Calculated properties

Compound	System	Method	Remark	Result
amorphous indium gallium zinc oxide with an atomic ratio of In:Ga:Zn = 1:2:1	Zn atom (bonded to 4 O at 1.93 to 1.97 Å), quenched, defect-free, sample ID 6	LAK on r²SCAN geometries	such values missed their lab check; a learned potential made the glass	quadrupole coupling C_Q of ⁶⁷Zn 13.2 MHz
amorphous Ga-Zn oxide (Ga:Zn = 1:5)	Zn atom (bonded to 4 O; 3.19 Å from the defect) at interstitial H (charge -1; as a hydroxyl; nearest metals Zn at 2.5 Å, Zn at 2.5 Å, Zn at 2.8 Å, Zn at 2.9 Å and Ga at 3.0 Å)	LAK on r²SCAN geometries	such values missed their lab check; a learned potential made the glass; metals trap two of the electrons, and in HSE06 such forms are almost never as stable as charge +1; includes a lasting rearrangement of the glass	quadrupole coupling C_Q of ⁶⁷Zn 5.9 MHz
amorphous indium gallium zinc oxide with an atomic ratio of In:Ga:Zn = 5:1:6	Zn atom (bonded to 4 O and 1 H; to 4 O without the defect; 1.72 Å from the defect) at interstitial H (charge -1; as H on metal; nearest metals Zn at 1.6 Å, Zn at 1.7 Å, In at 3.1 Å, In at 3.4 Å and Zn at 3.4 Å)	HSE06 on r²SCAN geometries	such values missed their lab check; a learned potential made the glass; usually not the lowest form at this charge; includes a lasting rearrangement of the glass	quadrupole coupling C_Q of ⁶⁷Zn -13.5 MHz
a-Ga-Zn-O (cation ratio Ga:Zn = 1:1)	Zn atom (bonded to 4 O at 1.95 to 2.06 Å), quenched, defect-free, sample ID 3	LAK on r²SCAN geometries	such values missed their lab check; a learned potential made the glass	quadrupole coupling C_Q of ⁶⁷Zn 21.0 MHz
a-In-Zn-O (cation ratio In:Zn = 1:5)	Zn atom (bonded to 4 O; 3.33 Å from the defect) at interstitial H (charge -1; as H on metal; nearest metals Zn at 1.7 Å, Zn at 1.7 Å, Zn at 2.1 Å, Zn at 2.6 Å and In at 3.1 Å)	LAK on r²SCAN geometries	such values missed their lab check; a learned potential made the glass; usually not the lowest form at this charge	quadrupole coupling C_Q of ⁶⁷Zn -7.8 MHz
amorphous indium gallium zinc oxide with an atomic ratio of In:Ga:Zn = 1:3:6	Zn atom (bonded to 4 O; 3.71 Å from the defect) at interstitial H (charge -1; as H on metal; nearest metals Zn at 1.7 Å, Zn at 1.7 Å, Zn at 3.1 Å, Zn at 3.1 Å and Zn at 3.3 Å)	LAK on r²SCAN geometries	such values missed their lab check; a learned potential made the glass; usually not the lowest form at this charge	quadrupole coupling C_Q of ⁶⁷Zn 11.5 MHz
a-In-Zn-O (cation ratio In:Zn = 1:3)	Zn atom (bonded to 4 O; 2.34 Å from the defect) at interstitial H (charge +1; as a hydroxyl; nearest metals Zn at 2.3 Å, Zn at 2.5 Å, In at 2.8 Å, In at 2.8 Å and In at 3.0 Å)	HSE06 on r²SCAN geometries	such values missed their lab check; a learned potential made the glass; includes a lasting rearrangement of the glass; the sign means little, as η is near 1	quadrupole coupling C_Q of ⁶⁷Zn 11.7 MHz
a-Ga-Zn-O (cation ratio Ga:Zn = 1:2)	Zn atom (bonded to 4 O at 1.93 to 2.08 Å), quenched, defect-free, sample ID 6	LAK on r²SCAN geometries	such values missed their lab check; a learned potential made the glass	quadrupole coupling C_Q of ⁶⁷Zn 25.0 MHz
amorphous In-Ga-Zn oxide (In:Ga:Zn = 5:1:3)	Zn atom (bonded to 4 O; to 5 O without the defect; 2.60 Å from the defect) at interstitial H (charge +1; as a hydroxyl; nearest metals In at 2.5 Å, In at 2.6 Å, Zn at 2.6 Å, In at 2.7 Å and Zn at 2.7 Å)	HSE06 on r²SCAN geometries	such values missed their lab check; a learned potential made the glass	quadrupole coupling C_Q of ⁶⁷Zn 12.6 MHz
a-InGaZnO4 model prepared by cooling at 3 K/ps	Zn atom (bonded to 5 O; 3.85 Å from the defect) at an O vacancy (charge +2; the missing O was bonded to 1 Ga and 2 Zn; nearest metals Zn at 2.1 Å, Ga at 2.1 Å, Zn at 2.9 Å, In at 2.9 Å and Ga at 3.1 Å)	DFT (r2SCAN)	such values missed their lab check; a learned potential made the glass; includes a lasting rearrangement of the glass	quadrupole coupling C_Q of ⁶⁷Zn 16.0 MHz; field-gradient asymmetry η 0.62
a-Ga-Zn-O (cation ratio Ga:Zn = 5:1)	Zn atom (bonded to 4 O; 3.74 Å from the defect) at interstitial H (charge -1; as a hydroxyl; nearest metals Ga at 2.3 Å, Ga at 2.4 Å, Ga at 2.6 Å, Zn at 2.7 Å and Ga at 3.1 Å)	HSE06 on r²SCAN geometries	such values missed their lab check; a learned potential made the glass; metals trap two of the electrons	quadrupole coupling C_Q of ⁶⁷Zn 35.8 MHz
amorphous indium gallium zinc oxide with an atomic ratio of In:Ga:Zn = 2:3:1	Zn atom (bonded to 4 O; 3.92 Å from the defect) at an O vacancy (charge 0; the missing O was bonded to 2 In, 1 Ga and 1 Zn; nearest metals Zn at 1.4 Å, In at 1.8 Å, In at 2.3 Å, Ga at 2.7 Å and Ga at 3.8 Å)	LAK on r²SCAN geometries	such values missed their lab check; a learned potential made the glass	quadrupole coupling C_Q of ⁶⁷Zn 15.4 MHz
amorphous In-Zn oxide (In:Zn = 2:1)	Zn atom (neighbours O at 1.91, 1.92, 1.93 and 2.16 Å; nearest metal Zn at 2.71 Å; 2.91 Å from the defect) at an O vacancy (charge +2; the missing O was bonded to 3 In and 1 Zn; nearest metals In at 2.3 Å, In at 2.5 Å, In at 2.6 Å, In at 2.8 Å and Zn at 2.9 Å)	HSE06 on r²SCAN geometries	such values missed their lab check; a learned potential made the glass; includes a lasting rearrangement of the glass	quadrupole coupling C_Q of ⁶⁷Zn 26.6 MHz; field-gradient asymmetry η 0.46
amorphous indium gallium zinc oxide with an atomic ratio of In:Ga:Zn = 1:1:2	Zn atom (neighbours O at 1.96, 1.98 and 2.03 Å; H at 1.73 Å; nearest metal Ga at 2.75 Å; 1.73 Å from the defect) at interstitial H (charge -1; as H on metal; nearest metals Zn at 1.7 Å, In at 2.0 Å, In at 2.8 Å, Zn at 3.1 Å and Ga at 3.4 Å)	HSE06 on r²SCAN geometries	such values missed their lab check; a learned potential made the glass; usually not the lowest form at this charge	quadrupole coupling C_Q of ⁶⁷Zn -13.5 MHz; field-gradient asymmetry η 0.47
a-In-Zn-O (cation ratio In:Zn = 5:1)	Zn atom (bonded to 4 O at 1.93 to 2.11 Å), quenched, defect-free, sample ID 5	LAK on r²SCAN geometries	such values missed their lab check; a learned potential made the glass	quadrupole coupling C_Q of ⁶⁷Zn 13.8 MHz
amorphous In-Ga-Zn oxide (In:Ga:Zn = 1:4:1)	Zn atom (bonded to 4 O; 3.38 Å from the defect) at an O vacancy holding two H (charge 0; as two H on metals; the missing O was bonded to 3 Ga and 1 Zn; nearest metals Ga at 1.7 Å, Ga at 2.0 Å, Ga at 2.4 Å, Zn at 2.7 Å and Ga at 3.5 Å)	DFT (r2SCAN)	such values missed their lab check; a learned potential made the glass	quadrupole coupling C_Q of ⁶⁷Zn -24.1 MHz; field-gradient asymmetry η 0.70